| Formula | Symmetry | Theory | me* [m₀] |
|---|---|---|---|
| Cs2GeHgS4 | C2, monoclinic | r²SCAN+rVV10 | 0.54 |
| CoDyO3 | Pnma, orthorhombic | r²SCAN+U | 1.40 |
| CrCs2O4 | Pnma, orthorhombic | DFT (r2SCAN) | 11.00 |
| C15H14BrN2O3V | Pc, monoclinic | r²SCAN+rVV10 | 31.00 |
| SrIrO4 | Cmc21 | DFT (r2SCAN) | 1.10 |
| CuSe3O9 | Cc | DFT (r2SCAN) | 10.00 |
| Ag2CdF4 | Cmmm, orthorhombic | DFT (r2SCAN) | 0.50 |
| Fr3KPo2 | P-4m2 | r²SCAN+rVV10 | 0.26 |
| C10H17Cl5ORuS2 | P-1, triclinic | r²SCAN+rVV10 | 19.00 |
| CaLaO2I | P21/m | r²SCAN+rVV10 | 1.10 |
| AsCuK2 | Cmcm, orthorhombic | r²SCAN+rVV10 | 0.42 |
| C16H22O10Pb2 | P-1, triclinic | r²SCAN+rVV10 | 2.60 |
| DyK2S4Tm | P2/m, monoclinic | r²SCAN+rVV10 | 0.56 |
| Ba6NP2 | P21/c, monoclinic | r²SCAN+rVV10 | 1.30 |
| antiperovskite Ca3SnO | Pm-3m | DFT (r2SCAN) | 0.08 |
| AgFrPaS3 | Cmcm, orthorhombic | r²SCAN+rVV10 | 8.00 |